| crystal | space group | method | result |
|---|---|---|---|
| Sn3AsTeS | P21/m, monoclinic | r2SCAN+rVV10 | calculated band gap 0.0 eV |
| Ni8Sn | I4/mmm | r²SCAN | reflectance (450 nm) 59 %; reflectance (550 nm) 64 %; reflectance (633 nm) 67 %; reflectance (650 nm) 68 % |
| ordered Mg3In0.75Ga0.25 | P4/mmm, tetragonal | r²SCAN | shear modulus 22.8 GPa; Young's modulus 58.5 GPa; Poisson ratio 0.28; density 3.38 g/cm³; hydrostatic bulk modulus 45.2 GPa; universal anisotropy index 0.03 |
| Sr2ZrNbO6 | Fm-3m | r²SCAN | plasma frequency 3.52 eV; rms Fermi velocity 5.40 ×10⁵ m/s; resistivity times mean free path 21.4 ×10⁻¹⁶ Ω m² |